Computed values

When Ca3Mo2O7 (Cmc21) is calculated with r2SCAN+U, the maximum local magnetic moment is 1.03 μ_B and the net magnetization is 0.00 T.

When Ni(i) in rhombohedral Sc8C4N (R-3m) is calculated with r2SCAN meta-GGA, the change in the cell's net magnetic moment due to a single nickel interstitial is -3.79 μ_B.

When tetragonal Nb2Mo (001) (I4/mmm) is calculated with learned potential, on a structure that it relaxed and DFT didn't, the CO adsorption energy from a machine learning potential (structure relaxed with that potential, not DFT) is -3.38 eV.

We ran r2SCAN+rVV10 on tetragonal ZnIn2SnP4 (I-42m) and found that its bulk modulus is 73 GPa.